compound	system	functional	remark	forward barrier from the adsorbed state [eV]	E_TS (relative to separated reactants) [eV]	reverse barrier height measured from the adsorbed product state [eV]	max(E_later − E_earlier) over all pairs of states on the reaction pathway, desorption included [eV]
single-silanol-terminated (101) surface of α-cristobalite SiO2 with a hydroxyl density of 4.9 nm⁻²	etch step (*O)3Si(CH3) + OH(g) → (*O)3Si(CH2•) + H2O(g) (OH• taking H), periodic slab with a lateral area of 1.63 nm²	HSE06-D3(BJ)//r²SCAN+rVV10 with a CCSD(T) cluster correction	this method missed its lab check on barriers; a barrierless path may exist; semilocal DFT tends to lower or remove radicals' barriers	0.15	-0.27	1.02	0.62